Computed values

According to HSE06, a neutral Pb-site vacancy (VPb) (site 3 of 3) in orthorhombic Pb$_{6}$SnS$_{7}$ (Immm) (28-atom supercell, referenced to the pure elements) (remark: doubtful: it includes the strain energy of another functional's geometry) has a formation energy of 1.60 eV.

At the optB86b-vdW level, a neutral Ta-site vacancy (VTa) in tetragonal Hf$_{2}$TiTaN (P4/mmm) (40-atom supercell, referenced to the pure elements) (remark: doubtful: it includes the strain energy of another functional's geometry) shows a formation energy of 1.92 eV.

According to PBEsol, neutral interstitial Sn (Sn$_{\mathrm{i}}$) in monoclinic SnSi$_{2}$Ge$_{3}$ (Cc) (36-atom supercell, referenced to the pure elements) (remark: doubtful) has a formation energy of 3.32 eV.

At the PBEsol level, a neutral Te-site vacancy (VTe) (site 2 of 2) in trigonal Fr$_{3}$TeSe (P3) (30-atom supercell, referenced to the pure elements) (remark: doubtful) shows a formation energy of 2.50 eV.